## aluminum antimonide, interstitial magnesium atom (Mg_i), defects of charge +2, ignoring scattering from mobile carriers
r2SCAN + T-matrix and Boltzmann transport results
remark: this method missed its lab check on dopants that give free carriers; the defect's scattering is probably a little low
300 K lattice thermal conductivity at a defect density of 1E17 cm-3: 62.7 W/(m·K)
κ_lat(300 K) at a defect concentration of 1×10¹⁸ cm⁻³: 62.0 W/(m·K)
300 K lattice thermal conductivity at a defect density of 1E19 cm-3: 56.5 W/(m·K)
lattice thermal conductivity at 300 K for a defect concentration of 1 × 10²⁰ cm⁻³: 36.8 W/(m·K)
kL (300 K, defect conc. 1e21 cm⁻³): 16.6 W/(m·K)

## vacant O site in amorphous In–Sn oxide (In:Sn = 1:1), EF at the CBM, referenced to ½O2
HSE06 (relaxed in HSE06) results
remark: a learned potential made the glass; not checked against measurements; some of its traps are shallow in r2SCAN, and may ionise in a larger cell
standard deviation of the formation energy over sites, charge state 0: 0.55 eV

## α-cristobalite SiO2(101) at a hydroxyl coverage of 4.9 nm⁻² (one OH per silanol Si), reaction O-W(NtBu)2(NMe2)* + H → O-W(NtBu)2(NMeCH2)* + H2 (hydrogen abstraction by a radical; following O-H* + W(NtBu)2(NMe2)2 → O-W(NtBu)2(NMe2)* + HNMe2; the grafted W is bonded to one O of the surface), simulation cell of area 1.63 nm²
HSE06-D3(BJ)//r2SCAN+rVV10 results
computed thin-slab Eg including surface states prior to reaction: 5.08 eV
slab HOMO energy vs. vacuum before reaction: -6.15 eV
slab LUMO energy relative to vacuum before the reaction step: -1.07 eV
computed HOMO–LUMO gap of the thin slab at the TS (including surface states): 2.82 eV
computed HOMO–LUMO gap of the thin slab after reaction (including surface states, any gaseous by-product removed): 2.20 eV
E_HOMO − E_vac of the slab after the reaction step with any gaseous product removed: -4.29 eV

## Ta4N3 (I4/mmm), interstitial zinc atom (Zn_i), ordered-vacancy NaCl-type structure
RPBE on r2SCAN geometries results
remark: not checked against measurements
heat of solution of Zn from bulk zinc: 4.35 eV

## CH3CH(CH3)OH* dissociation to CH3CH(CH2)OH* + H* on CH2CHCHCH2/Mo(110) with 1.8 CH2CHCHCH2 species/nm², A = 1.12 nm²
harmonic transition-state theory on optB88-vdW//rev-vdW-DF2 results
remark: the same calculation in rev-vdW-DF2 missed its lab check on clean surfaces' barriers; the layer has a lower arrangement that the search missed; any barrier to entering the layer is left out; may be too fast, as any rise to the separated fragments isn't counted
log10 of the reactive sticking probability at 300 °C, assuming no blocking by the layer: -2.2

## a-Ga2O3, Ga atom (bonded to 5 O; 2.38 Å from the defect) at interstitial H (charge -1; as a hydroxyl; nearest metals Ga at 2.3 Å, Ga at 2.3 Å, Ga at 2.4 Å, Ga at 2.5 Å and Ga at 2.9 Å)
HSE06 on r2SCAN geometries results
remark: such values missed their lab check; a learned potential made the glass; metals trap two of the electrons; includes a lasting rearrangement of the glass
NQCC C_Q for Ga-71: -17.5 MHz

## HZO (Pc), rhodium substituting for hafnium (RhHf), total magnetic moment 1 μB for q = -4 and 0 μB for q = -5, metastable configuration at q = -4
DD-r2SCAN + one-dimensional multiphonon theory with HSE06 coupling results
remark: it has rearranged away from the named sites; one charge is never the lowest (negative U); the repulsion is overstated; such values missed their lab check badly, and real capture can be far faster
direct multiphonon electron capture cross-section at 300 K, charge state -4: 2.8e-21 cm²

## indium(III) phosphide, niobium substituting for indium (NbIn), M_tot = 1 μ_B at q = +1, M_tot = 2 μ_B at q = 0
hybrid DFT (HSE06) results
mass-weighted displacement ΔQ between charge states +1 and 0: 1.41 amu^½ Å
maximum atomic displacement between charge states +1 and 0: 0.05 angstrom

## Mg3CdTe4 (P-43m), rhenium substituting for magnesium (ReMg), ordered alloy
DD-RSH-CAM results
E_ZPL (electron capture, initial charge +1): 2.28 eV
dFC (electron capture, initial charge state +1): 0.43 eV
average phonon energy for electron capture in charge state +1: 19 meV
S (Huang–Rhys, lower bound) for e⁻ capture at q = +1: 22.5
configuration-coordinate crossing-point barrier for electron capture by the +1 charge state: 2.00 eV
emission maximum assuming radiative electron capture by a center of charge +1: 1.85 eV

## β-Si3N4(0001) with 6.0 NH2 and 6.0 NH per nm², band of the less bonded N-H stretch of hydrogen-bonded NH2 bonded to Hf and Si (one mode per cell) at the reacting site after the step N-HfCl3* + NH3 → N-HfCl2(NH2)* + HCl (earlier: HfCl4 binds at N-H and loses Cl as HCl), 1.5 nm² cell
r2SCAN+rVV10 results
remark: not checked against measurements; the product may have lower forms
IR intensity per cell from the dynamic dipole normal to the surface: 10 km/mol

## an O vacancy with added Cl near the interface of amorphous HfO2 on monolayer WSe2, 2.0 Å into the amorphous HfO2 from interface 1
HSE06+D3(BJ) results
remark: one site in one model; shallow levels aren't counted
stable charge state across the band gap of monolayer WSe2: 1 e

## MoO2(NH2)Br + NH3 → MoO2(NH2)2 + HBr (gas-phase protonolysis)
PW6B95-D3(BJ)//ωB97X-D3(BJ) results
remark: the same calculation in ωB97M-V missed its lab check on transition metals' reaction enthalpies
reaction enthalpy ΔHr (298 K): 68.4 kJ/mol

## aqueous-phase ligand substitution step [SiO2(OH)2]²⁻ + C9H7NO ⇄ [SiO2(C9H6NO)(OH)]²⁻ + H2O, ligand, in any protonation state: 8-hydroxyquinolinate
ωB97M-V/C-PCM//B3LYP-D4 with no outer waters results
remark: not checked against measurements, and ωB97M-V/SMD's mean absolute error on binding constants is 9.3 log units
logarithmic equilibrium constant log K at 25 °C: -1.9

## ferroelectric orthorhombic hafnia, scandium substituting for hafnium neighboring tantalum substituting for hafnium (ScHf–TaHf), charge +1, spin 1/2, about C1 symmetry, nucleus: O with 2 Hf at 2.02 to 2.12 Å and 1 Sc at 2.14 Å, 2.67 Å from the atom with the most spin
hybrid DFT (HSE06) results
remark: the electron may be partly the host's own
¹⁷O Fermi contact term: -6.44 MHz
anisotropic ¹⁷O hyperfine coupling constant b (A∥ = a + 2b): -7.48 MHz
Voronoi spin population of the atom: 0.042 electrons
s contribution to the site's PAW-sphere spin magnetisation: 0.001 electrons
integrated p spin density inside the atomic PAW sphere: 0.038 electrons

## antiferrodistortive STO, magnesium substituting for titanium neighboring an oxygen monovacancy (MgTi–VO), charge +1, spin 1/2, on the O site with 4 Sr and 2 Ti at a mean 2.49 Å, about C1 symmetry, nucleus: O with 2 Ti at 1.93 to 2.02 Å and 3 Sr at 2.65 to 2.85 Å, 2.85 Å from the atom with the most spin
hybrid DFT (HSE06) results
remark: this charge is never the stable one; some of the distortion may be the host's own
¹⁷O Fermi contact term: -5.44 MHz
anisotropic ¹⁷O hyperfine coupling constant b (A∥ = a + 2b): -5.61 MHz
e²qQ/h for ¹⁷O: -1.45 MHz
asymmetry parameter of the electric-field-gradient (EFG) tensor: 0.59
Voronoi spin population of the atom: 0.032 electrons
s contribution to the site's PAW-sphere spin magnetisation: 0.001 electrons

## SiCl2 adsorbed on Si-terminated tetragonal WSi2(112) precovered with 4.8 N per nm², 1.24 nm² cell
rev-vdW-DF2 results
remark: the surface itself rearranges; the layer has a lower arrangement that the search missed
net adsorbate charge (Bader partitioning of the electron density): -0.22 e
adsorption-induced work function shift Δφ: 0.27 eV
highest adsorbate normal-mode frequency (harmonic approximation): 487 cm^-1

## H interstitial in amorphous In-Hf-Zn-O (In:Hf:Zn = 3:1:2), EF at the CBM, referenced to ½H2
hybrid DFT (HSE06) results
remark: a learned potential made the glass; not checked against measurements
standard deviation over samples of the formation energy at the most stable site, charge +1: 0.19 eV
standard deviation among samples of the energy of formation at the energetically most favourable site for charge -1, considering only hydridic H at charge -1: 0.19 eV

## wurtzite AlN with Mg on 8.33% of the cation sites and Hf on 8.33% of the cation sites, (0001) film at +3% biaxial strain, one quasi-random Al40Mg4Hf4N48 cell, lowest unconstrained path found for polarization reversal in 48 formula units
DFT (r2SCAN) results
remark: not checked against measurements
polarization switching barrier: 64.2 meV per formula unit

## cubic diamond (carbon), substitutional arsenic neighboring a carbon self-interstitial (As_C–C_i), charge state -1, Cs symmetry
HSE06 at r2SCAN's lattice results
remark: the defect has a further local mode, which wasn't calculated
average C–C bond length over 3 bonds to the defect C: 1.362 angstrom

## rutile TiO2 with 1 Sc for Ti and 1 P for Ti in 16 formula units, lowest arrangement found, stress-free, space group Fmm2
r2SCAN+rVV10 results
remark: not checked against measurements
P-site ECoN: 6
largest deviation of P from its ideal lattice site: 0.00 angstrom
mean Sc–X distance (X = bonded atom): 2.082 angstrom
minimum bond length around Sc: 2.069 angstrom
Sc-site ECoN: 6
largest deviation of Sc from its ideal lattice site: 0.01 angstrom

## the gas-phase protolysis Pt(CH3)3Cp + CH3OH → Pt(CH3O)(CH3)3 + CpH
PBE0-D3(BJ)//ωB97X-D3(BJ) results
remark: the same calculation in ωB97M-V missed its lab check on transition metals' reaction enthalpies
reaction enthalpy ΔHr (298 K): 143.6 kJ/mol

## otherwise H-saturated Si(110), reaction F* + H* → HF(g) (recombinative desorption) at two top atoms that face each other across a trough (Si-F and Ge-H), surface supercell of 1.25 nm²
transition-state theory on HSE06-D3(BJ)//r2SCAN+rVV10 with a CCSD(T) cluster correction results
remark: r2SCAN+rVV10 missed its lab check on barriers; the products lie above the transition state; the saddle may be that of another motion
base-10 logarithm of the barrier-crossing rate constant in s⁻¹ at 400 °C: -8.9
base-10 logarithm of the barrier-crossing rate constant in s⁻¹ at 600 °C: -3.7
base-10 logarithm of the barrier-crossing rate constant in s⁻¹ at 800 °C: -0.4
base-10 logarithm of the barrier-crossing rate constant in s⁻¹ at 1000 °C: 1.8

## gaseous BMe(SiMe3), name: methyl(trimethylsilyl)boron
ωB97M-V//ωB97X-D3(BJ) results
remark: not checked against measurements
adiabatic ionization energy: 5.84 eV

## Zn(C2H5)(OH) + H2O → Zn(OH)2 + C2H6 (gas-phase protonolysis)
ωB97X-D3(BJ) results
ΔS_rxn at 298 K and 1 bar: -11.4 J/(mol K)
ZPE correction to ΔH_rxn: 4.5 kJ/mol